Simulation summary

Formula & Symmetry & Method & Principal EFG component V$_{zz}$ at the O site [×10²¹ V/m²] & Oxygen electric field gradient (EFG) asymmetry parameter & Magnitude of C$_{Q}$(O) [MHz] & Highest ν$_{NQR}$(O) [MHz] \\
\hline
PtSrPoO$_{6}$ & P312 & DFT (r2SCAN) & -13.5 & 0.57 & 8.38 & 2.38 \\